Simulation summary

GGA-PBEsol run on MgSO [R3m] finished: lattice constant a = 3.546 Å, lattice constant c = 11.88 Å, density = 2.787 g/cm³, mean distance to the nearest neighbour = 1.878 Å, mean distance from S to its nearest neighbour = 1.715 Å
GGA-PBEsol run on Co₃Pd intermetallic [Imm2] finished: volume = 12 Å³/atom
PBE+D4 run on MgCl2, sheet, two layers, parallel, Cl over Cl finished: calculated smallest direct gap = 5.947 eV
r2SCAN+rVV10 run on orthorhombic silicon(IV) sulfide finished: mean electron effective mass = 0.86 m_e
r²SCAN run on ordered ZrSn₀.₅Si₀.₅O₄ [I4̄m2] (remark: doubtful) finished: hole mass (harmonic mean over directions) = 3.483 m_e
GGA-PBE run on NbVW₂Ge₄Si₄ [Pmmm], 1 + 1 superlattice finished: calculated band gap = 0.0 eV
GGA-PBE run on Al₃Ga₃P₂As₄ [Pmn2₁], 2 + 2 superlattice finished: hole mass (harmonic mean over directions) = 0.188 m_e
GGA-PBEsol run on CaBrCl (calcium bromide chloride) [P2/m], 1 + 1 superlattice finished: volume = 30 Å³/atom